Calculated properties

When SrAuO2 (C2/m) is calculated with r2SCAN, the bulk modulus is 92 GPa.

When Sc5Pt2Bi (I4/mcm) is calculated with r2SCAN, the bulk modulus is 78 GPa.

When Sc3SiC3 (Cmcm) is calculated with r2SCAN, the bulk modulus is 149 GPa.

We ran r2SCAN on RbGaI3 (P21/c) and found that its bulk modulus is 8 GPa.

We ran r²SCAN+rVV10 on Sr2Ga2S5 (Pbca) and found that its bulk modulus is 47 GPa.

We ran r2SCAN on Sr3YIr8 (P-4m2) and found that its bulk modulus is 167 GPa.

When chalcopyrite CuAlS2 is calculated with r²SCAN+rVV10, the bulk modulus is 91 GPa. Experiment gives it a bulk modulus of 99 GPa (chalcopyrite).

We ran r²SCAN+rVV10 on ZnInAsSe (R3m) and found that its bulk modulus is 61 GPa.

We ran r2SCAN on inverse perovskite Ba3SiO and found that its bulk modulus is 41 GPa.

We ran r²SCAN+U on Co2Mn3O8 (Pmn21) and found that its bulk modulus is 165 GPa.

When Mg2CdTe3 (Cmc21) is calculated with r2SCAN, the bulk modulus is 38 GPa.

When Mg2VO3 (Immm) is calculated with r²SCAN+U, the bulk modulus is 173 GPa.

When Co3Ni (P63/mmc) is calculated with r2SCAN, the bulk modulus is 228 GPa.

We ran r2SCAN on Hf3Ni2Si3 (Cmcm) and found that its bulk modulus is 179 GPa.

We ran r2SCAN on Sc5CS4 (I4/m) and found that its bulk modulus is 106 GPa.

When ordered MgTe0.25Se0.5S0.25 (P-4m2) is calculated with r2SCAN, the bulk modulus is 48 GPa.

When Cu2ZnIn2S5 (Cm) is calculated with r2SCAN, the bulk modulus is 74 GPa.

When Si3As2O9 (P63/m) is calculated with r2SCAN, the bulk modulus is 29 GPa.

We ran r2SCAN on CaAs2P (P-1) and found that its bulk modulus is 48 GPa.

We ran r²SCAN+U+rVV10 on AlCrCl6 (C2) and found that its bulk modulus is 24 GPa.

When Ag2GeS3 (P21/c) is calculated with r2SCAN, the bulk modulus is 30 GPa.

We ran r²SCAN+U on shcherbinaite (V2O5) and found that its bulk modulus is 64 GPa. In experiments on it, the bulk modulus is 50 GPa.

We ran r²SCAN+rVV10 on testibiopalladite (PdSbTe) and found that its bulk modulus is 91 GPa.

When Ti4WC5 (C2/m) is calculated with r2SCAN, the bulk modulus is 290 GPa.